the aqueous conversion of [RuO3(C2H5NO2)(H2O)] (trigonal bipyramidal, triplet, ligand bound by 1 amine N, protonated at carboxyl O) to [RuO2(C2H5NO2)(OH)2] (trigonal bipyramidal, singlet, ligand bound by 1 carboxyl O, protonated at amine N) (balanced by liquid water; ligand, in any protonation state: glycinate) was studied in LC-ωPBE-D3(BJ)/SMD//B3LYP-D4 with no outer waters (remark: not checked against measurements), where its ΔG° at 25 °C equals 9.4 kJ mol⁻¹.
Within r²SCAN-D4/SMD//B3LYP-D4 with no outer waters, the aqueous conversion of [Ce(C2H5NO2)2(OH)2(H2O)4]²⁺ (dodecahedral, singlet, ligand bound by 2 carboxyl O, protonated at amine N ×2) to [CeO(C2H5NO2)2(H2O)3]²⁺ (octahedral, singlet, ligand bound by 2 carboxyl O, protonated at amine N ×2) (balanced by liquid water; ligand, in any protonation state: glycinate) (remark: not checked against measurements) is found to have a ΔG° at 25 °C of 29.7 kJ mol⁻¹.
Within r²SCAN-D4/SMD//B3LYP-D4 with no outer waters, the aqueous conversion of [Ti(C6H4O2)(H2O)4]⁺ (octahedral, doublet, ligand bound by 2 phenolic O) to [Ti(C6H5O2)(OH)(H2O)4]⁺ (octahedral, doublet, ligand bound by 1 phenolic O, protonated at phenolic O) (balanced by liquid water; ligand, in any protonation state: catecholate) (remark: not checked against measurements) is found to have a ΔG° at 25 °C of 12.6 kJ mol⁻¹.